compound	space group	method	remark	highest-frequency Γ mode without LO–TO splitting [cm⁻¹]
Ti$_{2}$V$_{3}$Ni	R$\bar{3}$m	DFT-r2SCAN	without LO-TO splitting	369